First-principles data

two H sitting in one O vacancy of amorphous In-Ga-Zn oxide having In:Ga:Zn = 1:3:2
functional: DD-PBE0
remark: a learned potential made the glass; not checked against measurements
standard deviation over sites of the lowest single-hop barrier (charge 0, H moves among the metals): 0.34 eV
standard deviation over sites of the lowest single-hop barrier (charge 0, from two H on metals to H2): 0.17 eV
standard deviation over sites of the lowest single-hop barrier (charge 0, from two H on metals to one H on metal and a hydroxyl): 0.55 eV

gas-phase ion-pair formation e⁻ + AlMe3(AsH3) → AlMe2(AsH3)⁺ + CH3⁻ + e⁻
functional: PBE0-D3(BJ)//ωB97X-D3(BJ)
remark: not checked against measurements
thermochemical threshold energy at 0 K: 8.80 eV

hydroxylated m-ZrO2(-111) surface (4.5 bridging OH/nm²), reaction C4H9O2* + H2O → C4H10O2 + OH* at a full inhibitor layer of butanal (bound by butanal + H* → C4H9O*; 3.0 per nm²), in-plane cell area 1.33 nm²
functional: HSE06-D3(BJ)//r2SCAN+rVV10
remark: r2SCAN+rVV10 missed its lab check on layers' densities and losses
reaction energy (from the separated reactants to the adsorbed products): -0.13 eV
reaction energy (from the separated reactants to the separated products): 1.41 eV
reaction energy (from the separated reactants to the separated products, with the surface annealed): 1.24 eV
desorption energy of the gaseous product: 1.54 eV

gas-phase ion-pair formation e⁻ + HfCl4(NHMe2) → HfCl4⁻ + HNMe2⁺ + e⁻
functional: ωB97M-V//ωB97X-D3(BJ)
remark: not checked against measurements
thermochemical threshold energy at 0 K: 8.17 eV

gaseous Sc(SH)⁺, doublet, cation of: (sulfanyl)scandium
functional: ωB97X-D3(BJ)
zero-point energy: 0.223 eV

Al3Ti (I4/mmm, no. 139), Mg_Ti, Al3Ti-type structure
functional: r2SCAN + defect scattering theory
remark: not checked against measurements
residual resistivity in the dilute limit (averaged over directions): 36.9 μΩ cm per at.%
residual resistivity in the dilute limit (along a): 32.3 μΩ cm per at.%
residual resistivity in the dilute limit (along c): 46.0 μΩ cm per at.%

AuCl → Au + Cl (gas phase)
functional: B2GP-PLYP-D3(BJ)//ωB97X-D3(BJ)
remark: not checked against measurements
bond dissociation energy at 0 K: 2.84 eV

α-Al2O3 (R-3c), Rh on Al's site, neutral, 1e20 defects/cm³
functional: PBEsol (partly with r2SCAN force constants) + T-matrix and Boltzmann transport
remark: the same calculation in r2SCAN missed its lab check
mean phonon-defect scattering rate from the mass change alone (2 THz): 0.84 ns⁻¹
mean phonon-defect scattering rate from the mass change alone (3 THz): 7.0 ns⁻¹
mean phonon-defect scattering rate from the mass change alone (4 THz): 55 ns⁻¹
mean phonon-defect scattering rate from the mass change alone (6 THz): 150 ns⁻¹
mean phonon-defect scattering rate from the mass change alone (8 THz): 74 ns⁻¹
mean phonon-defect scattering rate from the mass change alone (12 THz): 38 ns⁻¹

InN (P63mc, no. 186), slip by 1/3[-12-10] on the (10-10) plane, 2.08 Å between the planes across the cut, 3% out-of-plane tensile strain, constant-stress enthalpy including the work term of the normal load
functional: HSE06 on r2SCAN geometries
remark: not checked against measurements; the cell has little or no gap
unstable stacking fault energy (relaxed only along the normal): 1561 mJ/m²

non-crystalline In–Ga–Zn oxide with [In]:[Ga]:[Zn] = 5:1:3, O atom (bonded to 4 In; 2.89 Å from the defect) at an O vacancy holding one H (charge +1; as H on metal; the missing O was bonded to 2 In and 1 Zn; nearest metals In at 2.1 Å, In at 2.1 Å, Zn at 2.2 Å, In at 3.2 Å and Zn at 3.2 Å)
functional: r²SCAN
remark: not checked against measurements; a learned potential made the glass; without the cell's charged background, about 0.2 eV higher per unit of positive charge; with the core hole its sign may differ
initial-state O 1s binding-energy shift (relative to its element's mean in the defect-free film): 0.53 eV
initial-state O 1s binding-energy shift (relative to the same atom without the defect): 0.00 eV

a-SiO2 with OH coverage of 4.1 nm⁻², C atom (in a molecule with no bond to the surface; bonded to O and 2 C) of intact adsorbed acetone, adsorbed at a surface density of 0.69 × 10¹⁴ per cm²
functional: HSE06 ΔSCF on r2SCAN+rVV10 geometries
remark: its lab check passed, but had no case like this; one small patch, and a learned potential made the glass; the surface is metastable, as it has a lower form; at best metastable, as a reacted form is lower; less sure, as electrons probably drifted into a level that the hole pulls down
core-level C 1s binding energy (from the vacuum level of the adsorbate-free surface, calibrated to one measured line): 294.43 eV

gaseous Al(CH3)2Cp, 10 Pa in 100 Pa of N2
functional: unimolecular rate theory on r2SCAN-D4//PBE0-D3(BJ)
remark: the same calculation in ωB97M-V missed its lab check on main-group rates
log10 of an upper bound on the total one-step unimolecular decomposition rate in s⁻¹ (100 °C): -23.4
log10 of an upper bound on the total one-step unimolecular decomposition rate in s⁻¹ (200 °C): -14.6
log10 of an upper bound on the total one-step unimolecular decomposition rate in s⁻¹ (300 °C): -8.8
log10 of an upper bound on the total one-step unimolecular decomposition rate in s⁻¹ (400 °C): -4.7
temperature at which an upper bound on the total one-step unimolecular decomposition rate reaches 0.01 s⁻¹: 485 °C